First-principles data

When a vacancy–zinc defect pair (V_O–Zn_Al) in α-Al2O3 (R-3c, no. 167) (charge -1, atom: Al with 5 O at 1.80 to 2.00 Å, 2.0 Å from the defect) is calculated with r²SCAN, the Al Bader charge q (ground state) is 2.48 e and the change in Al Bader charge relative to the perfect crystal is -0.04 e.